Computed values

rev-vdW-DF2 run on the reaction CoCp(CO)2* → CoCp(CO)* + CO* on Si-terminated CoSi2(111) finished: Co-C separation at the saddle point for the dissociating bond = 2.07 Å, magnitude of the imaginary frequency at the transition state in the rigid-slab approximation = 94 cm^-1, net charge on the adsorbate at the saddle point (Bader partitioning) = -1.10 e, zero-point vibrational energy correction to the forward reaction barrier = -0.09 eV
RPBE-D3//r2SCAN+rVV10 run on H2O adsorption on GaAs(110) bearing Ga–OH and As–H terminations, one per top atom, coverage 0.74 per nm², reacted: split into OH2 (with H from the surface, unbound) and H (on O), 1 O-H bond opened (remark: not checked against measurements; the surface is metastable, as it has a lower form; other products may be lower) finished: energy change on reactive adsorption of the gas-phase molecule (negative if exothermic) = -0.90 eV
harmonic transition-state theory on r2SCAN+rVV10//rev-vdW-DF2 run on *IrO3 → *IrO2 + *O over Ir(111) (remark: the same calculation in rev-vdW-DF2 missed its lab check on barriers) finished: log10 of the forward rate constant in s⁻¹ at 200 °C = 9.2, log10 of the forward rate constant in s⁻¹ at 300 °C = 9.8, log10 of the forward rate constant in s⁻¹ at 400 °C = 10.2, log10 of the backward rate constant in site⁻¹ s⁻¹ at 300 °C and unit coverages = 1.6
DFT-PBEsol run on Ta at the fcc Cu Σ5 (310)[001] symmetric tilt GB, 0.81 nm² per solute atom (remark: only its sign in r2SCAN was checked against measurements) finished: Rice-Wang change in work of separation per solute atom, solute at its most stable site on either fracture surface (negative if embrittling) = 0.77 eV
rev-vdW-DF2 run on Si2H6 adsorbed on Si-terminated ZrSi2(021) (axes c < a < b) (remark: a pose with a barely broken bond is lower; some starts fell apart, so it may be short-lived) finished: shortest Si–Zr bond length between adsorbate and surface = 3.34 Å, shortest H–Zr bond length between adsorbate and surface = 2.08 Å, r_max(Si–H), adsorbate-internal bonds = 1.53 Å, d(Si–Si) in the adsorbate = 2.35 Å
HISS run on self-trapped-hole peroxide state (q = +2) in a-In-Ga-Zn-O with In:Ga:Zn = 4:2:3, on atoms within a few Å of an O site at the VBM, initially bonded to Zn (1.93 Å), Zn (2.02 Å) and In (2.06 Å) (remark: a learned potential made the glass; not checked against measurements, and a related check on crystals missed; a single hole may be bound too weakly; one site in one model) finished: effective U of the defect = -0.41 eV
harmonic transition-state theory on RPBE//rev-vdW-DF2 run on *CH2NH → *CHNH + *H over Mo(321) finished: log10 of the forward rate constant in s⁻¹ at 200 °C = 9.3, log10 of the forward rate constant in s⁻¹ at 300 °C = 10.0, log10 of the forward rate constant in s⁻¹ at 400 °C = 10.5, log10 of the backward rate constant in site⁻¹ s⁻¹ at 300 °C and unit coverages = 5.2, base-10 logarithm of the reactive sticking coefficient at 300 °C = 0.0
DFT-HSE06 run on V_O–H complex near the a-Al2O3/a-InGaZn4O7 interface, depth in a-Al2O3 = 0.7 Å, relative to interface 1 (remark: one site in one model; one charge is only metastable; the passivant doesn't stay bonded at the defect; includes a wider rearrangement of the stack; its depth differs with its charge; this method missed its lab check) finished: ε(+3/+2) − E_VBM, a-InGaZn4O7 = 4.67 eV, ε(+3/+1) − E_VBM, a-InGaZn4O7 = 2.91 eV
PBEsol on HSE06 geometries run on m-HfO2, O-O pair (O_i–O_i), charge -1, spin 1/2, about C1 symmetry, nucleus: Hf with 8 O at 2.06 to 2.31 Å, 2.09 Å from the atom with the most spin (remark: this charge is never the stable one) finished: ∫(ρ↑ − ρ↓) dV over the atom's Voronoi cell = -0.010 electrons
LC-ωPBE-D3(BJ)/SMD//B3LYP-D4 run on ethylenediamine-assisted hydrolysis of the Si–O bond in Si(OH)2F-OSiH3 (SiO2 cluster model) in aqueous solution, 3 additional explicit water molecules, 1 M etchant, associative mechanism (remark: this method missed its lab check) finished: Gibbs free energy of activation ΔG‡ at 25 °C for the greatest climb from the reactants or any previously reached minimum = 44.6 kJ/mol, lg(k/s⁻¹) per bond from Eyring theory at 25 °C and c(etchant) = 1 mol/L = 5.0
DFT-r2SCAN run on In2O3 in the amorphous state, In atom (bonded to 5 O; to 6 O without the defect; 2.59 Å from the defect) at an O vacancy (charge +2; the missing O was bonded to 4 In; nearest metals In at 1.9 Å, In at 2.3 Å, In at 2.6 Å, In at 2.8 Å and In at 3.0 Å) (remark: such values missed their lab check, which had only other elements; a learned potential made the glass) finished: C_Q (e²qQ/h) of ¹¹⁵In = -159 MHz, quadrupolar asymmetry = 0.72
HSE06 on r2SCAN+rVV10 geometries run on polar orthorhombic (Pca21) ZrO2 with Gd on 6.25% of the cation sites and compensating vacancies on 1.56% of the O sites, (111) film at +2% biaxial strain, one quasi-random Zr30Gd2O63 cell (remark: not checked against measurements; 4f levels left out) finished: calculated band gap (counting any defect levels) = 5.1 eV
r2SCAN+rVV10 + harmonic transition-state theory on rescaled r2SCAN geometries and vibrations run on Pt [No. 225], interstitial O diffusion (remark: the same calculation in r2SCAN missed its lab check on diffusivities; run without spin, though r2SCAN would give the crystal moments; most of the impurity would be trapped at vacancies, so a measured diffusivity would be lower) finished: log10 of the diffusion coefficient in m²/s at 100 °C = -28.3, log10 of the diffusion coefficient in m²/s at 400 °C = -18.3, log10 of the diffusion coefficient in m²/s at 800 °C = -13.7, apparent activation energy of the diffusion coefficient at 400 °C = 1.66 eV, log10 of the diffusion pre-exponential factor D_0 (m²/s) at 400 °C = -5.9
r2SCAN+rVV10 run on amorphous SiO2 (low density), reaction Si-O + HF → Si-F + H-O of one molecule with one Si-O bond, one typical bond, r = 1.61 Å, θ(Si–O–Si) = 146°, nearest neighbors of attacked Si: 4 O, of leaving O: 2 Si (remark: the glass is a bond-switching model) finished: ΔZPE of the pre-reaction complex (vs. free molecule + bare glass) = 0.07 eV
r2SCAN-D4//PBE0-D3(BJ) run on gas-phase reaction TiCl2(OiPr)2 → TiCl2(OiPr) + OiPr (remark: not checked against measurements) finished: bond strength as the dissociation enthalpy at T = 298 K = 410.3 kJ/mol
DFT-r2SCAN run on InGaZnO4 in the amorphous state, In atom (neighbours O at 2.10, 2.11, 2.13, 2.17 and 2.21 Å; nearest metal Zn at 3.16 Å; 5.15 Å from the defect) at an O vacancy holding one H (charge 0; as H on metal; the missing O was bonded to 1 In, 1 Ga and 1 Zn; nearest metals In at 1.9 Å, Zn at 2.0 Å, Ga at 2.3 Å, In at 2.8 Å and In at 3.5 Å) (remark: a learned potential made the glass; it may ionize in a larger cell; this form is never the stable one in HSE06) finished: s-orbital spin population in the atom's PAW sphere = 0.007 electrons, p component of the local spin magnetization in the PAW sphere = 0.001 electrons, d-orbital spin population in the atom's PAW sphere = 0.001 electrons
transition-state theory with Eckart tunneling on ωB97M-V//ωB97X-D3(BJ) run on gas-phase reaction CH3C(O)OH + Si(O)(OSiH3)3 → CH2C(O)OH + Si(OH)(OSiH3)3, second reactant: a molecular model of a non-bridging oxygen, which is an Si-O radical; surface modeled: silica (remark: not checked against measurements; overstated, as the saddle lies below the reactants) finished: log10 per-collision reaction probability (HPL, 100 °C) = -6.4, log10 per-collision reaction probability (HPL, 200 °C) = -6.6, log10 per-collision reaction probability (HPL, 300 °C) = -6.7, log10 per-collision reaction probability (HPL, 400 °C) = -6.7
LAK on r2SCAN geometries run on amorphous Ga-Zn oxide (Ga:Zn = 2:1), H atom (neighbours Zn at 1.71 Å (which has 3 O), Ga at 1.84 Å (3 O); nearest O at 2.47 and 2.51 Å) at an O vacancy holding one H (charge 0; as H on metal; the missing O was bonded to 2 Ga and 2 Zn; nearest metals Ga at 1.9 Å, Zn at 2.1 Å, Ga at 2.1 Å, Zn at 3.2 Å and Ga at 3.2 Å) (remark: not checked against measurements; a learned potential made the glass; this form is never the stable one in HSE06) finished: ¹H Fermi contact hyperfine coupling = 84 MHz, ¹H A-tensor principal value (smallest by absolute value) = 80.0 MHz, intermediate-magnitude principal value of the ¹H hyperfine tensor = 81.0 MHz, strongest principal hyperfine coupling to the hydrogen-1 nucleus = 92.0 MHz
rev-vdW-DF2 on r2SCAN+rVV10 geometries run on amorphous fluorinated silicon oxide (SiOF) with 7 at.% fluorine (simulation cell Si36F8O68), one Ne atom, bottleneck of one cell, ring = 11 Si + 11 O, d(bottleneck center–nearest atom) = 2.17 Å in the unperturbed host, guest–host d_min = 2.53 Å for Ne···O (remark: not checked against measurements; the glass is a bond-switching model) finished: activation energy of permeability (peak of the lowest-barrier path across the glass, gas-phase reference) = 0.27 eV, overall diffusion barrier along the optimal minimum-energy path (MEP) through the glass, referenced to the lowest-energy site = 0.37 eV
vdW-DF2 run on N,N-dimethylsilylamine adsorbed on clean W(110), intact molecule, surface coverage 0.88 nm^-2 finished: shortest bond from adsorbate Si to surface W = 2.62 Å
harmonic transition-state theory on r2SCAN+rVV10//rev-vdW-DF2 run on transformation of surface-bound MoO(NH3)Cl2 into surface-bound MoO(HCl)(NH2)Cl on the Mo/N-terminated (001) facet of β-phase Mo2N (remark: the same calculation in rev-vdW-DF2 missed its lab check on barriers; may include the slab's own magnetism; only an estimate, as no saddle converged) finished: log10 of the forward rate constant in s⁻¹ at 200 °C = -7.3, log10 of the forward rate constant in s⁻¹ at 300 °C = -3.8, log10 of the forward rate constant in s⁻¹ at 400 °C = -1.3, decadic logarithm of the backward rate coefficient in s⁻¹ at 300 °C = 8.9
ωB97X-D3(BJ) run on intermediate of the gas-phase ligand exchange Ni(CH2CHCH2)Cp + BH3 → NiHCp + BH2CH2CHCH2, S = 0, new bonds formed and old bonds not yet broken finished: length of the Ni–C bond that is cleaved in the reaction = 2.04 Å, Mayer bond order for the nickel–carbon bond that undergoes cleavage in the reaction = 1.15, length of the B–H bond that is cleaved in the reaction = 1.37 Å, Mayer bond order for the boron–hydrogen bond that undergoes cleavage in the reaction = 0.50, distance between the Ni and H atoms that become bonded in the reaction = 1.55 Å, Ni-H Mayer bond order (bond formed by the reaction) = 0.50
RPBE//rev-vdW-DF2 run on F atom transfer from adsorbed SiF3CH3 to the Si-terminated C54-TiSi2(111) surface, leaving SiF2CH3* (remark: not checked against measurements) finished: Δ_rE for separately adsorbed species = 0.42 eV
DFT-HSE06 run on B4 ZnO, N-N pair (NO–NO), charge -1, spin 1/2, about Cs symmetry, nucleus: Zn with 2 N at 1.95 to 1.96 Å and 2 O at 2.01 Å, 1.95 Å from the atom with the most spin (remark: the isotropic part lacks core polarization) finished: isotropic hyperfine coupling constant of ⁶⁷Zn = -102 MHz, Zn-67 anisotropic HFCC A_dip (A∥ = A_iso + 2A_dip) = 10.5 MHz